DFT results

1. trigonal MnNi3Ga2(10-10) (P-3m1), 3.5 Å thick: PBEsol near-Fermi-level density of states (DOS, window half-width ≈ 0.2 eV) 0.682 states/eV per atom, spin polarisation of the electronic states near the Fermi level -36.12 %, maximum atom-resolved spin moment 3.509 μB
2. orthorhombic K5H4F(100) (Immm), 7.8 Å thick: r2SCAN+rVV10 specific surface energy 0.41 J m⁻²
3. Hf2TaSSe5, neutral selenium monovacancy (V_Se) (site 1 of 5) in a sheet, supercell of 27 atoms: HISS work function Φ 4.94 eV
4. Sr2ZnPBi (P21/m): HSE06 a 7.705 angstrom, lattice parameter b 4.498 angstrom, unit cell dimension c 9.446 angstrom, crystal density 5.096 g cm⁻³, average nearest-neighbor distance ⟨d_NN⟩ 2.649 angstrom, lattice angle β of the conventional cell 106.9 deg
5. rhombohedral Y2MnSnO6 (R3): optB88-vdW maximum atom-resolved spin moment 4.489 μB
6. rhombohedral Cd3HgS3Se (R3m), aluminum substituting for mercury (Al_Hg), sublattice concentration 1/4: MACE-MPA-0 (machine-learned potential) substitution energy -1.55 eV
7. tetragonal CaPb4S5 (I4/m), neutral sulfur monovacancy (V_S) (next to 2 Ca and 4 Pb), 40 atoms per supercell, pure elements as reference: HSE06 (remark: doubtful: it includes the strain energy of another functional's geometry) energy of formation 3.02 eV
8. orthorhombic V6W5Mo(001) (Immm), 12.9 Å thick: r²SCAN specific surface energy 3.14 J m⁻²
9. orthorhombic NaCu3ZrTe2S2 (Cmm2): PBEsol conduction-band effective mass 0.66 m₀
10. trigonal HfZr3Al2C2 (P3m1), neutral carbon self-interstitial (C_i), 32 atoms per supercell, pure elements as reference: r2SCAN-L energy of formation 0.85 eV
11. orthorhombic Ga3Al2AsNP3 (C2221): PET-OMAD-S (machine-learned potential) polycrystalline P-wave velocity 6.063 km s⁻¹, transverse acoustic velocity v_T in polycrystalline form 3.297 km s⁻¹, θ_D from elastic constants 415.5 K
12. tetragonal Y4AgIn (P4/mmm), platinum substituting for silver (Pt_Ag), sublattice concentration 1/4: PBEsol near-Fermi-level density of states (DOS, window half-width ≈ 0.4 eV) 1.193 states/eV per atom
13. Cd2HgSSe2 (Cmc21), (010) surface, 3.7 Å film: r²SCAN calculated bandgap energy 1.80 eV
14. tetragonal Ba4PBiO (I4mm), neutral bismuth antisite on the phosphorus site (Bi_P), supercell of 35 atoms: r²SCAN avg. 1NN radial relaxation around the defect (+ outward, − inward) 0.069 angstrom, maximum host-atom displacement Δr_max 0.369 angstrom
15. rhombohedral RhBiS2 (R-3m), chlorine substituting for sulfur (Cl_S), sublattice concentration 1/14: HSE06 substitution energy 0.19 eV
16. trigonal HfZr3Sb2P2 (P3m1), neutral zirconium monovacancy (V_Zr) (site 1 of 3), 32 atoms per supercell, pure elements as reference: r2SCAN+SOC (remark: doubtful: it includes the strain energy of another functional's geometry) energy of formation 3.78 eV
17. monoclinic Ga2AlAs3(010) (Cc), 3.5 Å thick: HLE16 valence band maximum below the vacuum level 6.70 eV
18. rhombohedral antimony phosphide (R3m), neutral phosphorus monovacancy (V_P), 32-atom simulation cell, Sb-rich chemical potentials: LDA (remark: doubtful: it includes the strain energy of another functional's geometry) energy of formation 1.63 eV
19. wolframite-type indium vanadate (P2/c): PBEsol+DMFT largest paramagnetic-state d-shell local moment at long times 0.000 μB, largest instantaneous d-shell magnetic moment 1.454 μB
20. rhombohedral HgIn4As4Se(11-20) (R3m), 8.6 Å thick: AM05 valence band maximum below the vacuum level 5.01 eV
21. monoclinic Cu5Sb(010) (C2/m), 5.6 Å thick: HSE06 (remark: doubtful: it includes the strain energy of another functional's geometry) specific surface energy 1.00 J m⁻²
22. tetragonal Ag2CuInS4(100) (I-4), 8.4 Å thick: HSE06 (remark: doubtful: it includes the strain energy of another functional's geometry) specific surface energy 0.11 J m⁻²
23. Zr3Fe2Cu (P4/mmm), (110) surface, 6.6 Å film: EAM (force field) specific surface energy 2.25 J m⁻²
24. rhombohedral RuAgBi2O6 (R3), neutral copper in an interstitial position (Cu_i), supercell of 30 atoms: HSE06 calculated largest gap near E_F 0.481 eV, calculated occupied-unoccupied gap 0.481 eV, total spin moment per cell 8 μB, maximum atom-resolved spin moment 1.751 μB
25. hexagonal TaNiGa(10-10) (P-62m), 16.3 Å thick: HSE06 calculated bandgap energy 0.00 eV
26. monoclinic Bi3AsS3(010) (P21/m), 10.3 Å thick: HISS (remark: doubtful) calculated bandgap energy 0.52 eV
27. rhombohedral BaPdGe2(11-20) (R-3m), 6.4 Å thick: r2SCAN+SOC (remark: doubtful: it includes the strain energy of another functional's geometry) specific surface energy 0.70 J m⁻²
28. Zr3Ta2Ge3 (P63/mcm), Mn substituting for Zr, 1 in 12: PBEsol substitution energy 2.04 eV
29. Ba3MnSn2O9 (P-3m1): PBEsol maximum atom-resolved spin moment 2.508 μB
30. tetragonal Pd8Zn2P (P4/mmm), aluminum substituting for zinc (Al_Zn), sublattice concentration 1/8: r2SCAN+D3(BJ) substitution energy -1.24 eV
31. rhombohedral Co2Cu5(11-20) (R-3m), 3.7 Å thick: PBEsol work function Φ 4.51 eV
32. tetragonal LaIr2Ga2(100) (P4/nmm), 8.5 Å thick: r²SCAN work function Φ 3.95 eV